The band of the twist of CH2 bonded to C and S (mixed with the rock of CH3 bonded to C; the higher in wavenumber of 2 such; one mode per cell) at the reacting site after the step EtSH → SEt* + H* (EtSH dissociates at a bond to H) on Co(0001) (clean) (in-plane cell area of 0.8 nm²) was studied in r2SCAN+rVV10 (remark: not checked against measurements; the product may have lower forms), where its infrared intensity per cell for polarization perpendicular to the surface equals 0.6 km/mol.